crystal & theory & film–substrate separation [Å] \\
\hline
interface between Ta(110) and ZrO2-terminated BaZrO₃(001) (cubic perovskite type) & r2SCAN+rVV10 & 2.10 \\
interface between Ir(001) and SrO(001) (rock salt type) & r2SCAN+rVV10 & 2.29 \\
interface between Rh(111) and WO₃(1̄01) (monoclinic tungsten trioxide type) & r2SCAN+rVV10 & 1.63 \\
interface between Ni(111) and LiNbO₃(112̄0) (lithium niobate type) & r2SCAN+rVV10 & 1.38 \\
interface between Au(111) and ZrO₂(001) (baddeleyite structure) & r2SCAN+rVV10 & 2.04 \\
interface between Sn(100) and MgWO₄(1̄11) (wolframite type) & r2SCAN+rVV10 & 2.32 \\
Co(0001) on Ga2O3(100) (β-gallia structure) & r2SCAN+rVV10 & 2.24 \\
interface between Ag(111) and Cu₂O(111) (cuprite type) & r2SCAN+rVV10 & 1.94 \\
interface between TiAl(101) and LiYF₄(101) (scheelite type) & r2SCAN+rVV10 & 1.79 \\
interface between Ir(001) and Sr-terminated SrHfO₃(101) (orthorhombic perovskite type) & r2SCAN+rVV10 & 2.29 \\
interface between Pb(001) and LaScO₃(001) (orthorhombic perovskite type) & r2SCAN+rVV10 & 2.54 \\
interface between AgMg(110) and LaAlO₃(101̄0) (rhombohedral perovskite type) & r2SCAN+rVV10 & 1.78 \\
interface between TiN(001) and HfSiO₄(101) (zircon type) & r2SCAN+rVV10 & 2.09 \\
interface between Ni(001) and ZnAl₂O₄(001) (spinel type) & r2SCAN+rVV10 & 2.12 \\
In(101) on YAlO3(100) (orthorhombic perovskite structure) & r2SCAN+rVV10 & 2.39 \\
interface between Pd(001) and WO₃(1̄01) (monoclinic tungsten trioxide type) & r2SCAN+rVV10 & 1.71 \\